Compound & Case & Method & Remark & Result \\
\hline
loss of H from Ir(acac)(CO)$_{2}$* to give Ir(CH$_{3}$C(O)CC(CH$_{3}$)O)(CO)$_{2}$* and H* on Ir(111) precovered by O at 7.4 per nm² & 1.61 nm² cell, acac: acetylacetonate & optB88-vdW//rev-vdW-DF2 & the same calculation in rev-vdW-DF2 missed its lab check on clean surfaces' barriers; the barrier may be far too high, as the path may not begin at the reactant's lowest pose & forward activation barrier from the adsorbed reactant 1.84 eV \\
reaction Ni(CH2CHCH2)(Cp)* → Ni(CH2CHCH)(Cp)* + H* on Al/Ni-terminated NiAl(110) precovered with 4.3 C2H5 per nm² & 0.94 nm² surface supercell & r2SCAN+rVV10//rev-vdW-DF2 & the same calculation in rev-vdW-DF2 missed its lab check on clean surfaces' barriers; the layer rearranges into a higher form than its reference, and a lower one may exist & forward activation barrier from the adsorbed reactant 1.21 eV; apparent activation barrier, referenced to the gas-phase reactant 0.55 eV; transition-state energy relative to that on the clean surface, both referenced to the gas phase 0.33 eV \\
H$_{2}$O* → OH* + H* on Cp-precovered Rh(111) (1.9 Cp/nm²) & 1.57 nm² surface supercell & rev-vdW-DF2 & this method missed its lab check on clean surfaces' barriers & forward activation barrier from the adsorbed reactant 0.75 eV; reverse barrier referenced to the products adsorbed separately 0.85 eV; apparent activation barrier, referenced to the gas-phase reactant 0.34 eV \\
reaction HCOOH* → HCO* + OH* on Ru(0001) precovered with 3.1 Me-amd per nm² & 1.59 nm² cell, Me-amd: N,N'-dimethylacetamidinate & RPBE//rev-vdW-DF2 & the reactant is unbound in this method, so this means little & forward activation barrier from the adsorbed reactant 1.18 eV \\
MoO$_{2}$I$_{2}$* → MoO$_{2}$I* + I* on Mo(321) precovered with 10.8 O/nm² & 1.11 nm² surface supercell & r2SCAN+rVV10//rev-vdW-DF2 & the same calculation in rev-vdW-DF2 missed its lab check on clean surfaces' barriers; the layer rearranges into a higher form than its reference, and a lower one may exist; it may split as it lands & forward activation barrier from the adsorbed reactant 0.49 eV \\
scission of surface-bound Al(CH$_{3}$)$_{2}$Cl$_{2}$ into surface-bound Al(CH$_{3}$)Cl$_{2}$ and CH$_{3}$ on the Al/Ru termination of RuAl(110) & - & RPBE//rev-vdW-DF2 & a bond is so stretched that an adsorbate may be little more than its pieces; further bonds break past the saddle & forward activation barrier from the adsorbed reactant 0.04 eV \\